At the vdW-DF-C09 level, PdIrCoY4 in No. 10 (remark: doubtful: it includes the strain energy of another functional's geometry) shows an energy relative to the composition-weighted average of Y4Ir2Pd and Y4Co2Pd in their R-3m forms of 3.887 meV per atom.
According to HSE06 hybrid DFT, a (10-10) slab of Sn2Al3CoZr3 in No. 189 (18.1 Å thick) has an electronic density of states near the Fermi level (within about 0.2 eV) of 0.290 states/eV per atom, a spin polarization near EF of 9.98 % and a maximum atom-resolved spin moment of 1.471 μ_B.
At the r2SCAN meta-GGA level, the (100) surface of TiNbGe2Si2 in C2 (8.5 Å film) shows an electron work function of 4.27 eV.
At the HSE06 hybrid DFT level, a (110) slab of Pb2SeTe in No. 141 (8.9 Å thick) shows an ionization potential of 5.06 eV.
At the optB88-vdW level, Hf substituting for Zr in ZrNbAl4 in F-43m (1 in 4) shows an electronic density of states near the Fermi level (within about 0.4 eV) of 0.429 states/eV per atom.
According to HSE06 hybrid DFT, a neutral nickel vacancy (Vac_Ni) in VNiNa2F7 in No. 74 (pure-element reservoirs, 44-atom supercell) (remark: not the ground state; doubtful: it includes the strain energy of another functional's geometry) has a ΔEf of 5.08 eV.
According to rVV10, Sb substituting for Se (site 1 of 2) in VSe2 in P63/mmc (12.5% Sb) has a unit-cell parameter a of 3.381 angstrom, a lattice parameter c of 25.80 angstrom, a mean dopant–neighbour distance over the 3 closest atoms of 2.857 angstrom and a lattice volume change on a per-atom basis of 2.195 %.
At the vdW-DF-C09 level, a substitutional gold impurity at the silver site (Au_Ag) (14-fold site) in Zn3Ag4 in No. 191 (25% Au doping) (remark: doubtful: the cells may differ in a second way, such as a distortion that only some of them made, so their differences needn't come from the stated change) shows an electronic density of states near the Fermi level (within about 0.4 eV) of 0.301 states/eV per atom.
At the r2SCAN+D3(BJ) level, a sheet of Sb6S4Te5 in No. 12 (number of layers: 1) shows a ΔEf of -0.11 eV per atom.
According to r2SCAN meta-GGA, a substitutional molybdenum impurity at the vanadium site (Mo_V) (site 2 of 3) in pentavanadium octasulfide in No. 12 (on 1 of 10 sublattice sites) (remark: doubtful) has an electronic density of states near the Fermi level (within about 0.4 eV) of 0.354 states/eV per atom, a spin polarization near EF of 62.75 % and a maximum atom-resolved spin moment of 1.857 μ_B.
At the r2SCAN meta-GGA level, a substitutional titanium impurity at the hafnium site (Ti_Hf) in IrCr3Hf2 in No. 194 (8.33% Ti doping) shows an electronic density of states near the Fermi level (within about 0.4 eV) of 0.885 states/eV per atom.
According to MS1, Ba substituting for K in KNa2CrO4 in I-42m (1 in 4) has an electronic density of states near the Fermi level (within about 0.4 eV) of 0.221 states/eV per atom, a spin polarization near EF of 100 %, a total magnetization of the cell of 5 μ_B and a maximum atom-resolved spin moment of 1.214 μ_B.
According to EAM (force field), a (110) slab of CuAu5 in No. 123 (8.1 Å thick) has a surface energy σ of 1.31 J/m².
At the r2SCAN meta-GGA level, Pd3Mg2Sb in No. 164 shows a mean atomic volume of 16.6 A^3/atom.
At the r2SCAN meta-GGA level, a substitutional phosphorus impurity at the selenium site (P_Se) (site 2 of 5) in Zn2Cd6Se5Te3 in No. 156 (on 1 of 15 sublattice sites) shows a computed gap between the highest occupied and lowest unoccupied levels of 0.000 eV.
According to LDA (VWN), a (001) film of Tm (about 8 Å thick, with La for the outermost Tm) (remark: doubtful) has an electronic density of states near the Fermi level (within about 0.2 eV) of 5.573 states/eV per atom and a spin polarization near EF of -55.24 %.
At the optB86b-vdW level, TlLiCl4 in No. 12 shows an electron effective mass m* of 0.54 mₑ.
According to LAK, a neutral Pt vacancy (next to 1 Pt and 7 Sn) in Pt3Sn4 in R-3m (28-atom cell) has an electronic density of states near the Fermi level (within about 0.4 eV) of 0.332 states/eV per atom.
According to DFT (PBEsol), a neutral Ag vacancy (next to 6 Ag, 6 Ca and 2 Sr) in SrCa5Ag6 in P2/m (24-atom cell, from the pure elements) has a ΔEf of 0.65 eV.
According to r2SCAN+D3(BJ), a substitutional titanium impurity at the yttrium site (Ti_Y) in TaYN2 in No. 62 (on 1 of 8 sublattice sites) has an electronic density of states near the Fermi level (within about 0.4 eV) of 0.223 states/eV per atom.
According to r2SCAN meta-GGA, a substitutional aluminum impurity at the zinc site (Al_Zn) in LiNbO3-type zinc metagermanate in No. 161 (on 1 of 8 sublattice sites) has a substitution energy E_sub of -2.27 eV.
At the MS-B86bl level, a neutral strontium vacancy (V_Sr) in AgSrO2 in No. 123 (supercell size: 32 atoms) shows an electronic density of states near the Fermi level (within about 0.4 eV) of 0.233 states/eV per atom.
According to DFT (PBEsol), a (11-20) slab of ZrYHCl in No. 160 (3.5 Å thick) has an electron work function of 3.02 eV.
At the HSE06 hybrid DFT level, a substitutional tin impurity at the silicon site (Sn_Si) (site 2 of 2) in Y2Mg3Si3N8 in No. 6 (on 1 of 6 sublattice sites) shows a substitution energy E_sub of 3.81 eV.
According to HSE06 hybrid DFT, a (100) slab of SnSi4C2Ge3 in No. 44 (7.0 Å thick) has an electron affinity χ of 4.39 eV.
According to HSE06 hybrid DFT, LaSi2TaO8 in I-4 has a computed largest energy gap near the Fermi level of 4.708 eV and a computed gap between the highest occupied and lowest unoccupied levels of 4.708 eV.
At the r2SCAN meta-GGA level, a (11-20) slab of CdYCsBr6 in No. 149 (3.6 Å thick) shows an ionization potential of 6.69 eV.
According to HISS, Pb3Sn5Ru in No. 189 (remark: doubtful: the cell and its end members may not have kept one structure) has an energy relative to the composition-weighted average of RuSn8 and RuPb8 in their P-62m forms of -16.85 meV per atom.
According to HSE06 hybrid DFT, a substitutional silver impurity at the palladium site (Ag_Pd) (next to 2 Cu, 2 In and 8 Pd) in InCuPd6 in No. 123 (on 1 of 24 sublattice sites) has an electronic density of states near the Fermi level (within about 0.4 eV) of 0.588 states/eV per atom.
At the DFT (PBEsol) level, a (11-20) slab of ZnCd4STe4 in No. 160 (8.9 Å thick) shows an ionization potential of 5.38 eV.
According to HSE06 hybrid DFT, a (010) slab of Sr6GeN2 in No. 12 (7.9 Å thick) (remark: doubtful: it includes the strain energy of another functional's geometry) has a surface energy σ of 0.43 J/m².
At the r2SCAN meta-GGA level, neutral zinc on the scandium site (Zn_Sc) in Zn5ScMg4 in No. 123 (supercell size: 40 atoms) shows an electronic density of states near the Fermi level (within about 0.4 eV) of 0.351 states/eV per atom.